[PBEsol at r²SCAN's lattice] β-Si3N4 (space group P63/m), Mg on Si's site next to Si on N's site, charge -2, C1 but nearly Cs symmetry (remark: further local modes may be missing): average Mg–N bond length over 3 bonds to the defect Mg = 1.915 Å